DFT results

optB86b-vdW predicts that Au2Sc3Zn4 (C2/m, No. 12) (remark: doubtful: it includes the strain energy of another functional's geometry) has a formation energy of -0.55 eV/atom. rVV10 predicts that a sheet of H4IN phase III (1 layer) has a mean electron effective mass of 0.52 m_e. r²SCAN gives a neutral antimony antisite on the tin site (SbSn) in AuPd3Sb6Sn2 (R-3, No. 148) (24-atom cell) a density of states within about 0.4 eV of the Fermi level of 0.389 states/eV per atom. r²SCAN+D3(BJ) predicts that AlGa7Se7Te (P3m1, No. 156) has a lattice constant a of 3.795 Å and a lattice constant c of 32.49 Å. HSE predicts that the Gd2O5Zr (001) surface (Cmcm, No. 63) (10.9 Å film) has a calculated band gap of 3.94 eV. AM05 predicts that Zn substituting for Pd in Ca4PdAg (P4/mcc) (1 in 4) (remark: doubtful: it includes the strain energy of another functional's geometry) has a substitution energy of 1.22 eV. r²SCAN-L predicts that HfN2Zr (P63/mmc, No. 194) has a density of states within about 0.2 eV of the Fermi level of 0.071 states/eV per atom. r²SCAN gives AlLa4SbSe2 (P2/m, No. 10) a lattice constant a of 7.791 Å, a lattice constant b of 4.386 Å, a lattice constant c of 7.796 Å, a density of 5.675 g/cm³, a mean distance to the nearest neighbour of 3.138 Å and a mean distance from Se to its 6 nearest neighbours of 3.134 Å. DFT-LDA predicts that nitrogen replacing sulfur (NS) in a sheet of GeS (6.25% N) (remark: doubtful: a missing or small moment may come from starting with too little spin, or none) has a work function of 5.89 eV. vdW-DF gives the AsCaFRu (100) surface (P4/nmm, No. 129) (6.0 Å film) (remark: doubtful: it includes the strain energy of another functional's geometry) a surface energy of 1.23 J/m2. r²SCAN gives the Au5BiS4 (100) surface (P-1, No. 2) (8.1 Å film) an electron affinity of 4.38 eV. rVV10 predicts that V substituting for Hf in HfFe4Pt (F-43m) (1 in 4) (remark: doubtful: it includes the strain energy of another functional's geometry) has a substitution energy of 1.24 eV. r²SCAN predicts that gallium replacing aluminum (GaAl) in AlPd2ScSr (I-4m2, No. 119) (1 in 5) has a substitution energy of -0.04 eV. r²SCAN predicts that the AuCuSi2Y2 (11-20) surface (P-6m2, No. 187) (6.3 Å film) has a density of states within about 0.2 eV of the Fermi level of 0.634 states/eV per atom. GGA-PBEsol predicts that Ru2Ti3W (P4/mmm, No. 123) has a density of states within about 0.2 eV of the Fermi level of 0.569 states/eV per atom, a shear modulus (Hill average) of 100.6 GPa, a Young's modulus (Hill average) of 262.7 GPa, an elastic constant C11 of 375.4 GPa, an elastic constant C12 of 160.2 GPa and an elastic constant C13 of 144.3 GPa. r²SCAN-L predicts that the Al3Ni2Pd (101) surface (P4/mmm, No. 123) (13.8 Å film) has a density of states within about 0.2 eV of the Fermi level of 0.461 states/eV per atom. r²SCAN+rVV10 gives the Ni2SbSn (010) surface (Pbcm, No. 57) (10.2 Å film) a work function of 4.63 eV. r²SCAN+SOC gives the GeLa4Mg3 (110) surface (P4/mmm, No. 123) (5.6 Å film) (remark: doubtful: it includes the strain energy of another functional's geometry) a surface energy of 0.83 J/m2. GGA-PBEsol predicts that tin replacing antimony (SnSb) (site 1 of 2) in FrRbSb3 (Fmmm, No. 69) (1 in 18) (remark: doubtful: it relaxed to a cell whose proportions differ from the given one's by over 8%) has a net spin moment of the cell of 0.515 μB and a largest spin moment on one atom of 0.061 μB. MACE-MPA-0 (machine-learned potential) gives Pd substituting for Ni in MoNiAl10 (R-3) (1 in 4) a substitution energy of -0.71 eV. HSE predicts that iridium replacing zirconium (IrZr) in AlB2-type B2Zr (1 in 8) (remark: doubtful: it includes the strain energy of another functional's geometry) has a substitution energy of 5.30 eV. r²SCAN gives a (110) film of InNbZr2 (about 12 Å thick, with Pb for the outermost In) a density of states within about 0.2 eV of the Fermi level of 1.086 states/eV per atom. r²SCAN predicts that Li2MgZrSe2S2 (P2/m) has a volume of 19.4 Å³/atom. GGA-PBEsol predicts that Hf4Mn7RuTa4 (P-43m, No. 215) has a density of states within about 0.4 eV of the Fermi level of 0.723 states/eV per atom, a spin polarisation near the Fermi level of -16.35 %, a highest zone-centre vibration of the computed cell of 272.5 cm⁻¹, a largest spin moment on one atom of 0.280 μB and an energy of mixing from HfTaMn2 and HfTaRu2 in the Fm-3m structure of -15.12 meV/atom. GGA-PBEsol gives the Pt5Ta4Zn (101) surface (P4/mmm, No. 123) (5.6 Å film) (remark: doubtful) a density of states within about 0.2 eV of the Fermi level of 0.789 states/eV per atom. r²SCAN+D3(BJ) gives a neutral vacancy on the platinum sublattice (VPt) (site 2 of 2) in Pt2SSe7Ti2 (P3m1, No. 156) (36-atom cell, from the pure elements) a formation energy of 3.49 eV. r²SCAN predicts that Al3GaLa2Zn4 (P-4m2, No. 115) has a density of states within about 0.4 eV of the Fermi level of 0.286 states/eV per atom. r²SCAN predicts that O6SnV2 (Cm, No. 8) has a mean distance from Sn to its 6 nearest neighbours of 2.057 Å and a mean distance from V to its 6 nearest neighbours of 1.951 Å. HSE gives sulfur replacing phosphorus (SP) in Na2PSe3 (Cmce, No. 64) (1 in 4) (remark: doubtful: it includes the strain energy of another functional's geometry) a substitution energy of 2.87 eV. WC gives Cr4GeSe8 (R-3m, No. 166) a density of states within about 0.4 eV of the Fermi level of 0.498 states/eV per atom, a spin polarisation near the Fermi level of 72.85 % and a largest spin moment on one atom of 2.962 μB. r²SCAN gives Ag3AuIn (R3m, No. 160) a density of states within about 0.2 eV of the Fermi level of 0.272 states/eV per atom. r²SCAN predicts that Ba3Se3SrTe (Pmmm, No. 47) has a mean distance from Sr to its 6 nearest neighbours of 3.306 Å.